First-principles data

Compound & Space group & System & Theory & Remark & Result \\
\hline
tetragonal SrCu$_4$Ge$_3$ & No. 123 & same cell size and shape as SrAg$_4$Ge$_3$ & LAK & - & electronic density of states near the Fermi level (within about 0.2 eV) 0.445 states/eV per atom \\
LaIrSn2 & Cmcm & - & optB86b-vdW & - & electronic density of states near the Fermi level (within about 0.2 eV) 0.488 states/eV per atom \\
Ba2PtF6 & I4/mmm & - & DFT (LDA) & doubtful: a missing or small moment may come from starting with too little spin, or none & electronic density of states near the Fermi level (within about 0.2 eV) 0.121 states/eV per atom \\
orthorhombic TaWMo$_4$CuIr & No. 25 & +3% (010) biaxial strain & MS1 & doubtful: the average over energy may be far from the value at the Fermi level itself, and can even change the other way & electronic density of states near the Fermi level (within about 0.2 eV) 1.113 states/eV per atom \\
Fe3B2 & P4/mbm & at 1.5 GPa & TASK & - & electronic density of states near the Fermi level (within about 0.2 eV) 0.365 states/eV per atom; spin polarization P close to the Fermi level -36.00 %; max. atomic spin moment m$_s$ 2.673 μ_B \\
YFe3Ni2 & P6/mmm & - & PBEsol+SOC & - & electronic density of states near the Fermi level (within about 0.2 eV) 1.094 states/eV per atom; max. atomic spin moment m$_s$ 2.202 μ_B; maximum absolute site-resolved orbital moment m$_{orb}$ 0.060 μ_B \\
hexagonal Zr$_3$Nb$_3$Ge$_2$Si & No. 189 & - & DFT (LDA) & - & electronic density of states near the Fermi level (within about 0.2 eV) 0.701 states/eV per atom \\
trigonal Fe$_3$Co$_2$Ni$_5$ & No. 156 & - & MVS & - & electronic density of states near the Fermi level (within about 0.2 eV) 0.981 states/eV per atom; spin polarization P close to the Fermi level -74.74 %; max. atomic spin moment m$_s$ 2.727 μ_B \\
cubic MnCo & No. 221 & +3% strain applied along the [001] axis & DFT (LDA) & - & electronic density of states near the Fermi level (within about 0.2 eV) 1.063 states/eV per atom; mean magnitude of the group velocity on the Fermi surface 2.828 10⁵ m/s; spin polarization P close to the Fermi level 74.03 %; max. atomic spin moment m$_s$ 2.504 μ_B; magnetocrystalline anisotropy energy (positive for an easy axis) 0.031 meV atom⁻¹; volumetric magnetocrystalline anisotropy K$_{mc}$ (positive for easy axis, negative for easy plane) 0.460 MJ/m³ \\
tetragonal Ti$_2$Fe$_3$Al & No. 123 & under uniaxial strain of +3% in the [001] direction, other dimensions fixed & rMS-RPBEl & - & electronic density of states near the Fermi level (within about 0.2 eV) 0.724 states/eV per atom; E$_{strained}$ − E$_{unstrained}$ 10.50 meV atom⁻¹; stress along the uniaxial loading direction (positive for tension) 10.01 GPa \\
Cr5Ir & P4/mmm & on the lattice of Co5Ir & DFT-PBEsol & - & electronic density of states near the Fermi level (within about 0.2 eV) 1.208 states/eV per atom \\
trigonal AuPd$_2$CuSn$_2$ & No. 156 & -0.5% strain applied along the [1$\bar{1}$00] axis & DFT-HSE06 & - & electronic density of states near the Fermi level (within about 0.2 eV) 0.256 states/eV per atom; E$_{strained}$ − E$_{unstrained}$ 0.218 meV atom⁻¹; stress along the uniaxial loading direction (positive for tension) -0.409 GPa \\
rhombohedral Ga$_3$Al$_2$PSb$_4$ & No. 160 & -1.2% strain applied along the [11$\bar{2}$0] axis & DFT-r2SCAN & - & electronic density of states near the Fermi level (within about 0.2 eV) 0.026 states/eV per atom; E$_{strained}$ − E$_{unstrained}$ 1.082 meV atom⁻¹; stress along the uniaxial loading direction (positive for tension) -1.054 GPa \\
monoclinic BaAs$_3$ & No. 12 & - & DFT-r2SCAN & - & electronic density of states near the Fermi level (within about 0.2 eV) 0.055 states/eV per atom \\
monoclinic Ti$_2$WAl$_2$ & No. 12 & at 10 GPa & HSEsol & - & electronic density of states near the Fermi level (within about 0.2 eV) 0.457 states/eV per atom \\
tetragonal Sc$_3$PtAu$_2$ & No. 123 & - & DFT-HSE06 & doubtful & electronic density of states near the Fermi level (within about 0.2 eV) 0.485 states/eV per atom \\